crystal  case  method  remark  result
adsorbate-free β-Ga$_2$O$_3$(010)  Al atom (in C4H10AlO; bonded to C and O, and to 3 O of the surface) of reacted AlMe2(OiPr) (split into C4H10AlO (on Ga and O) and CH3 (on Ga)), surface concentration Γ = 0.73 nm⁻²  r2SCAN+rVV10  the surface is metastable, as it has a lower form; other products may be lower  d_Al-C 1.95 angstrom; d_Al-O 1.99 angstrom; distance from Al to the nearest surface O atom 1.82 angstrom; longest Al–O(surf) bond length 2.09 angstrom; Δz above the uppermost heavy atom of the adsorbate-free surface 1.3 angstrom
zb-ZnS(110) with one H$_2$S per outermost Zn, 1/3 dissociated into SH + H  Al atom (in C2H6Al; bonded to 2 C, and to 2 S of the surface) of the adsorbed product of the step S-H* + AlMe3 → S-AlMe2* + CH4, surface concentration Γ = 0.82 nm⁻²  r2SCAN+rVV10  the surface is metastable, as it has a lower form; the product may have lower forms  d_Al-C 1.96 angstrom; distance from Al to the nearest surface S atom 2.36 angstrom; longest Al–S(surf) bond length 2.38 angstrom; Δz above the uppermost heavy atom of the adsorbate-free surface 1.3 angstrom